Simulation summary

LAK on r2SCAN geometries run on a-InGaZnO4 at a low density of 5.53 g/cm³, O atom (bonded to 1 Ga and 2 Zn; 3.45 Å from the defect) at an O vacancy holding one H (charge +1; as H on metal; the missing O was bonded to 1 Ga and 2 Zn; nearest metals Ga at 1.7 Å, Zn at 2.0 Å, Ga at 3.0 Å, Zn at 3.1 Å and Ga at 3.7 Å) (remark: such values missed their lab check; a learned potential made the glass) finished: ¹⁷O quadrupole coupling C_Q (eQV_zz/h) = -5.10 MHz
r2SCAN+rVV10 run on bare, unpassivated (-111) surface of the monoclinic polymorph of ZrO2, surface Zr atom (bonded to 6 O, and to N of the adsorbate; 1.0 Å below the adsorbate-free surface's top heavy atom) beside intact adsorbed SiMe2(NMe2)2, coverage 0.75 per nm² finished: minimum bond distance r_min(Zr–O) = 2.06 Å, maximum Zr–O bond length = 2.29 Å, Zr–N bond length to the adsorbate = 2.55 Å
optB88-vdW//rev-vdW-DF2 run on reaction MoCp(CO)2(NO)(g) + 2 HCHO(g) → Mo(s) + CO2(g) + 2 C2H2(g) + HCN(g) + 3 CO(g) + 2 H2(g) (remark: this method missed its lab check, putting depositions too far uphill) finished: ΔE_elec of reaction = 5.78 eV, Gibbs free energy change at 200 °C for gaseous reactants and products each at 1 bar = 1.02 eV, Gibbs free energy change at 300 °C for gaseous reactants and products each at 1 bar = 0.16 eV, Gibbs free energy change at 400 °C for gaseous reactants and products each at 1 bar = -0.70 eV
hybrid DFT (HSE06) run on 4H-silicon carbide, O interstitial (O_{i}), 4H polytype, charge -1, spin 1/2, about Cs symmetry, nucleus: C with 4 Si at 1.88 to 1.89 Å, 4.47 Å from the atom with the most spin, mean of 2 alike (remark: this charge is never the stable one; probably depends on the cell's size) finished: principal ¹³C hyperfine coupling constant of smallest magnitude = 23.9 MHz, intermediate-magnitude principal value of the ¹³C hyperfine tensor = 23.9 MHz, largest-magnitude principal component of the carbon-13 HFC tensor = 27.1 MHz, core polarisation term of the ¹³C isotropic HFCC = -0.44 MHz
B2GP-PLYP-D3(BJ)//ωB97X-D3(BJ) run on WHCl⁺ + Cl + 2e⁻ channel in electron ionization of gaseous WHCl2 (remark: not checked against measurements) finished: thermochemical threshold at 0 K = 12.68 eV
TASK on r2SCAN geometries run on SnO2 (space group P42/mnm) with 3.12% of the Sn atoms replaced by Zr (8.6×10²⁰ cm⁻³), periodic array of neutral dopants, at the undoped r2SCAN lattice, no spin-orbit coupling (remark: not checked against measurements) finished: centre of the Zr d level in the conduction band measured from the top of the valence band = 5.90 eV, offset from the valence band maximum to the low-energy edge of the zirconium d resonance in the conduction band = 5.08 eV, energy above the valence band edge of the top of the Zr d level in the conduction band = 6.49 eV, occupancy of the Zr d level in the conduction band = 0.0 %, fraction of the conduction-band Zr d level localized on Zr = 60 %
rev-vdW-DF2 run on SiH2CH3* → SiHCH3* + H* step on the Si-terminated RhSi(011) slab (MnP prototype, axes b < a < c) finished: r(Si···H) of the scissile bond in the transition structure = 1.93 Å, abs(ν_imag) at the TS, rigid slab = 155 cm-1, net atomic Bader charges summed over the adsorbate in the transition state = -0.03 e, zero-point energy correction to the forward activation energy = -0.04 eV
DFT (r2SCAN) run on quartz (silica) in No. 154, substitutional B on the Si site neighboring an O vacancy defect (B_{Si}–Vac_{O}), charge 0, C1 symmetry, local vibrational mode: the highest of 4, mainly a stretch of O-B (remark: its lab check passed, but had no case like this) finished: harmonic vibrational frequency = 1363 cm-1, ω_harm (defect B: ¹¹B → ¹⁰B) = 1400 cm-1, harmonic frequency ω with an O atom 1.36 Å away from the defect's B labeled as ¹⁸O instead of ¹⁶O = 1345 cm-1
r2SCAN with semicore states run on a-In–Ga–Zn–O with cation ratio In:Ga:Zn = 4:2:3, Zn atom (bonded to 5 O at 1.92 to 2.25 Å), defect-free, quenched sample 6 (remark: such values missed their lab check; a learned potential made the glass) finished: C_Q(⁶⁷Zn) = -16.8 MHz
BEEF-vdW on rev-vdW-DF2 geometries run on clean Cu2O(111) surface, ordered monolayer of the amine C12H27N (R-NH2 → RNH2*, R = dodecyl) (remark: not checked against measurements; a non-stoichiometric surface may be more stable; a small difference, which magnifies errors; at one density or more, not every molecule is bonded to the surface; at one density or more, includes a rearrangement of the surface) finished: grafting energy per additional molecule between grafting densities of 3.23 and 4.84 nm⁻² (negative = favourable) = -0.9 eV
TASK run on interstitial-type O defect near the boundary of non-crystalline Al2O3 on non-crystalline InGaZnO4, 0.5 Å into the amorphous InGaZnO4 from interface 1, bonded to 1 O at charge +2, bonded to 2 Ga + 1 Zn at charge -2 (remark: one site in one model; shallow levels aren't counted; includes a wider rearrangement of the stack; the defect moves or rebonds away from this site) finished: thermodynamically stable charge state with E_F at the valence band maximum of amorphous InGaZnO4 = 2 e, stable charge state at the CBM of amorphous InGaZnO4 = -2 e
ωB97X-D3(BJ) run on transition state on the gas-phase abstraction pathway from SiH2Cl2 + H to SiHCl2 + H2, doublet path finished: imaginary frequency ν‡ (absolute value) = 1082 cm-1, Hirshfeld fragment charge (first reactant) = 0.01 e, integrated spin density on the atoms of reactant 1 = 0.36
ωB97M-V/SMD//B3LYP-D4 run on aqueous oxidation of the Si-Si bond of SiF-Si at a corner of a ten-atom cage cut from silicon and capped with H, as on a (111) face (a cluster model of silicon) by H2O2, 3 further explicit waters, etchant at 1 mol/L, multistep oxidation (remark: this method missed its lab check) finished: Gibbs energy of activation at 25 °C taken as the largest increase from the reactants or any preceding minimum = 87.4 kJ/mol, lg(k/s⁻¹) per bond from Eyring theory at 25 °C and c(etchant) = 1 mol/L = -2.5, log10 k_Eyring (second order, per bond, k in L mol⁻¹ s⁻¹, dilute limit, 25 °C) = -2.5
PBEsol ΔSCF on r2SCAN+rVV10 geometries run on bare tetragonal SrTiO3(001), SrO-ended, surface O atom (bonded to 2 Ti and 4 Sr; 2.0 Å below the surface's top heavy atom; one of 16 alike) (remark: its lab check passed, but had no case like this; the real surface's full reconstruction is left out) finished: O 1s binding energy (referenced to the vacuum level, calibrated to one measured line) = 532.45 eV, ΔE_B(O 1s) relative to the substrate line = 0.69 eV
r2SCAN on r2SCAN+rVV10 geometries run on clean Cu(111), surface Cu atom (bonded to 9 Cu, and to Al of the adsorbate; level with the adsorbate-free surface's top heavy atom; one of 2 alike) beside intact adsorbed AlMe2Cl, coverage 1.14 per nm² finished: net Bader charge of the copper atom in the ground state = -0.16 e, Bader charge on Cu in the core-hole state, including the charge of the hole = 0.35 e
r2SCAN ΔSCF on r2SCAN+rVV10 geometries run on Ru(0001), with a quarter layer of O in hcp hollows (2×2), O atom (in O2Ru; bonded to Ru) of reacted RuO4 (split into O2Ru (on Ru) and 2 × O (on Ru)), coverage 0.99 per nm² (remark: not checked against measurements; other products may be lower) finished: ΔE_B(O 1s) relative to Ru-bonded O in RuO4 gas with the surface's pre-adsorption work function added = -4.63 eV, initial-state contribution to the oxygen 1s chemical shift from oxygen bonded to ruthenium in RuO4 vapour, corrected by adding the adsorbate-free substrate's work function = -1.10 eV, core-hole screening part of the O 1s CLS relative to O bonded to Ru in an isolated RuO4 molecule, with the pre-adsorption surface work function added to the binding energy = -3.53 eV
PBEsol + Boltzmann transport with a constant mean free path run on hafnium tin carbide MAX phase in No. 194, r2SCAN structure (remark: not checked against measurements) finished: transverse orbital magnetoresistance Δρ/ρ at Bλ = 100 T nm (averaged over three axes) = 0.81 %, transverse orbital magnetoresistance Δρ/ρ at Bλ = 1000 T nm (averaged over three axes) = 25 %, longitudinal orbital magnetoresistance Δρ/ρ at Bℓ = 100 T nm, averaged over three axes = 0.31 %, longitudinal orbital magnetoresistance Δρ/ρ at Bℓ = 1000 T nm, averaged over three axes = 7.2 %
hybrid DFT (HSE06) run on zinc-blende InP in F-43m, interstitial H, net spin 1 μB at charge 0 and 0 μB at charge -1, in a metastable form at charge 0 (remark: one charge is never the lowest (negative U); such values missed their lab check) finished: reorganization energy in charge state 0, from the optimized geometry of charge state -1 = 0.43 eV, mean number of phonons emitted (Huang–Rhys factor) on relaxing in charge state 0 from the charge -1 geometry = 35, ħΩ (charge 0, 0/-1 configuration coordinate) = 12 meV, reorganization energy in charge state -1, from the optimized geometry of charge state 0 = 0.47 eV, mean number of phonons emitted (Huang–Rhys factor) on relaxing in charge state -1 from the charge 0 geometry = 32, ħΩ (charge -1, 0/-1 configuration coordinate) = 14 meV
r2SCAN+rVV10 run on atomic F adsorbed on bare Si0.5Ge0.5(100), with buckled dimers (p(2×2)), coverage 0.82 per nm² (remark: one random arrangement of the alloy) finished: E_def(surface) = 0.62 eV, interaction energy of adsorbate and substrate frozen in their adsorbed geometries = -6.11 eV, E_ads,nl (nonlocal dispersion part of the adsorption energy) = -0.04 eV, change in zero-point energy upon adsorption = 0.06 eV, ω_max of the adsorbate (harmonic) = 838 cm-1
RPBE run on sulfur substituting for molybdenum at the (211) twin boundary in C11b MoSi2, one solute atom per 0.85 nm² (remark: not checked against measurements; the solute relaxes over 1 Å off that site) finished: segregation energy at the most stable site, relative to a substitutional site in bulk MoSi2 (negative = favorable segregation) = -2.12 eV
RPBE//rev-vdW-DF2 run on reaction NiCp(NO)* → Ni(Cp)* + NO* on Ni-terminated δ-Ni2Si(100) (axes b < a < c) finished: transition-state energy relative to the adsorbed reactant = 0.44 eV, transition-state level on the energy profile, with the gas-phase reactant as zero = -0.90 eV
r2SCAN molecular dynamics run on Al2O3 (alumina), O primary knock-on atom (PKA), corundum structure, bonded to 4 Al, 190-atom cell at 0 K, kicked about 3° off [0001], 49° from pointing at a bonded neighbour, on a line that passes 0.3 Å from the O atom 4.3 Å ahead finished: highest kinetic energy reached by any atom except the primary knock-on atom after a recoil of 11.9 eV = 1.6 eV, highest kinetic energy reached by any atom except the primary knock-on atom after a recoil of 14.3 eV = 2.2 eV, highest kinetic energy reached by any atom except the primary knock-on atom after a recoil of 17.2 eV = 2.9 eV, highest kinetic energy reached by any atom except the primary knock-on atom after a recoil of 20.6 eV = 3.7 eV, highest kinetic energy reached by any atom except the primary knock-on atom after a recoil of 24.8 eV = 4.0 eV, highest kinetic energy reached by any atom except the primary knock-on atom after a recoil of 29.7 eV = 3.4 eV
r2SCAN ΔSCF on r2SCAN+rVV10 geometries run on clean Al(111), surface Al atom (bonded to 6 Al, and to F of the adsorbate; 0.4 Å above the adsorbate-free surface's top heavy atom; one of 2 alike) beside the adsorbed product of the step MoF6 → MoF5* + F*, coverage 0.91 per nm² (remark: its lab check passed, but had no case like this; the product may have lower forms) finished: Al 2p3/2 XPS peak position on a Fermi-referenced binding-energy scale calibrated with one measured line = 73.28 eV, ΔE_B(Al 2p3/2) relative to the substrate line = 0.63 eV, Al 2p3/2 core-level shift excluding final-state screening, relative to the same line of the substrate = 0.53 eV, ΔBE_final(Al 2p3/2) vs. substrate peak = 0.10 eV
r2SCAN+rVV10 run on complex of Mo-site vanadium and a neighboring hydrogen adatom in freestanding single-layer 2H-MoTe2 (remark: the same atoms are lower as another defect; such values missed their lab check) finished: (−/2−) level relative to the valence band maximum = 1.84 eV, (−/2−) level's depth below the conduction band minimum = -0.66 eV, absolute (-1/-2) transition level (vacuum level = 0) = -3.24 eV